{"formula": "Ba2SrAg", "sg": "Pnma, no. 62", "case": "(100) facet, 8.5 Å thin film", "xc": "DFT (r2SCAN)", "specific surface energy [J m⁻²]": 0.43}